Computed values

formula, case, theory, remark, C_Q(¹⁷O) [MHz], ηQ
amorphous InGaZnO4 (cooled at 270 K/ps), "O atom (bonded to 2 In and 1 Ga; 3.37 Å from the defect) at interstitial H (charge +1; as a hydroxyl; nearest metals Ga at 2.4 Å, Ga at 2.6 Å, In at 2.7 Å, In at 2.8 Å and Ga at 2.9 Å)", r²SCAN, such values missed their lab check; a learned potential made the glass, 3.02, 0.66